clean W(110) vs. amorphous SiO2 with 4.1 OH/nm², initial uptake of methoxo(methyl)bis(methylcyclopentadienyl)hafnium after the inhibitor trimethoxy(propyl)silane (100 Pa; a full layer wherever it stays), precursor at 10 Pa by transition-state theory on rev-vdW-DF2//r2SCAN+rVV10 (no better than guessing on published processes) (remark: this method missed its lab check on sticking probabilities; first steps on ideal surfaces, not a film's selectivity; one patch of a glass that a learned potential made; the reference surface relaxed to a lower form; the slab has a lower form; this approach missed its lab check on selectivity) -> log10(R_W(110)/R_SiO2) for uptake at 150 °C -18.5